{"formula": "Hg5S3Se2", "sg": "I-4m2", "xc": "DFT (PBEsol)", "density [g cm⁻³]": 7.816, "average distance from each atom to its closest neighbor [Å]": 2.580, "cell length a [Å]": 4.234, "unit-cell parameter c [Å]": 29.79, "average distance from the Hg site to its 4 nearest neighbors [Å]": 2.589}